Calculated properties

We ran HISS on a free-standing 2D crystal of MoWZrS₆ and found that its computed gap between filled and empty levels is 0.943 eV. We ran r2SCAN0 on Ni substituting for B in BN [F-43m] (1 in 27) and found that its computed gap between filled and empty levels is 3.512 eV, its net spin moment of the cell is 3 μB and its largest spin moment on one atom is 1.775 μB. We ran DD-r2SCANH on a copper substitutional on magnesium in ZnMgSiO₄ [No. 26] (substituted fraction x = 1/4) and found that its computed gap between filled and empty levels is 5.807 eV, its net spin moment of the cell is 1 μB and its largest spin moment on one atom is 0.809 μB. When a neutral fluorine interstitial in ordered Mg₀.₅Zn₀.₅O [No. 10] (32-atom simulation cell) is calculated with PBEsol, the computed gap between filled and empty levels is 0.000 eV. We ran rev-vdW-DF2 on Mo substituting for P (site 2 of 2) in CaP2N4 [Cc] (1 in 8) and found that its computed gap between filled and empty levels is 0.184 eV. When an antimony substitutional on selenium in HfSeTe [No. 119] (substituted fraction x = 1/8) is calculated with r2SCAN+D3(BJ), the computed gap between filled and empty levels is 0.000 eV. We ran r2SCAN+D3(BJ) on a neutral Se-on-Te antisite (site 1 of 2) in Te3Se4 [C2/m] (35-atom cell) and found that its computed gap between filled and empty levels is 0.086 eV. We ran CAM-B3LYP on Chevrel-phase Mo₃Se₄ and found that its computed gap between filled and empty levels is 2.373 eV. We ran r2SCAN on a nitrogen substitutional on oxygen in PtLi₈O₆ [No. 148] (doped with 16.7% nitrogen) and found that its computed gap between filled and empty levels is 0.809 eV. We ran PBEsol on MgIn2Po4 [I-4] and found that its computed gap between filled and empty levels is 0.177 eV. When a cadmium substitutional on strontium in tetragonal perovskite strontium hafnium oxide (substituted fraction x = 1/8) is calculated with M08-HX (remark: doubtful: the cell's symmetry or starting geometry may have kept it from a lower structure), the computed gap between filled and empty levels is 8.096 eV. When a potassium substitutional on barium (9-fold site) in Sn₃Al₂Ba₃ [No. 11] (substituted fraction x = 1/12) is calculated with PBEsol, the computed gap between filled and empty levels is 0.000 eV.